According to GGA-PBE, a neutral C vacancy in Si3CGe2 (P3m1) (24-atom cell, from the pure elements) (remark: doubtful: it includes the strain energy of another functional's geometry) has an energy of formation of -1.3 eV. At the GGA-PBE level, HgZnSe₂(112̄0) (P3m1, #156) (8.3 Å thick film) (remark: doubtful: it includes the strain energy of another functional's geometry) shows a surface energy of 0.1 J/m². At the rVV10 level, an atomically thin sheet of beta-MgCl₂ (P3̄m1, #164) (1-layer) shows a ⟨d_NN⟩ of 2.522 Å, a thickness d from the bottommost to the topmost atom of 2.765 Å and a lattice parameter along the a axis of 3.654 Å. At the HSE03 level, chalcopyrite-type ZnSnSb₂(110) (4.5 Å thick film) shows a CBM depth below vacuum of 4.2 eV. According to GGA-PBE, CdMn₃Te₄(101̄0) (P3̄m1, #164) (11.0 Å thick film) (remark: not the ground state) has a total magnetic moment per atom of 1.6 μB/atom. At the GGA-PBEsol level, FeCoSi4 (C2/m) (remark: doubtful: the cell's symmetry or starting geometry may have kept it from a lower structure) shows a ⟨d_NN⟩ of 2.301 Å and a minimum interatomic distance of 2.297 Å. At the GGA-PBEsol level, HfTiO4 (P21) shows a mean atomic volume of 10 A^3/atom. According to GGA-PBE, Nb₃V(100) (Pmma, #51) (9.6 Å thick film) has a DOS near E_F (about ±0.2 eV) of 1.072 states/eV per atom.